{"compound": "RbLiSnF6", "space_group": "P312", "system": "(11-20) surface, 10.8 Å film", "method": "SOGGA", "calculated E_g^dir [eV]": 2.390}
{"compound": "Ba3SiI2", "space_group": "Fddd", "system": "(010) slab, t_film = 6.9 Å", "method": "HISS", "calculated E_g^dir [eV]": 0.980}
{"compound": "YAl3O6", "system": "(100) film, about 10 Å thick (on the ordered crystal's own axes), with Lu for the outermost Al", "method": "hybrid DFT (HSE06)", "calculated E_g^dir [eV]": 1.441}
{"compound": "LuBiO2", "space_group": "R-3m", "system": "(11-20) slab, t_film = 3.4 Å", "method": "HSEsol", "calculated E_g^dir [eV]": 0.420}